First-principles data

At the SCAN level, WMo (Cmmm) shows an electronic density of states near the Fermi level (within about 0.2 eV) of 0.475 states/eV per atom, an avg. Fermi velocity v$_{F}$ of 8.551 10⁵ m/s and a ΔE relative to Ama2 of -111.3 meV atom⁻¹.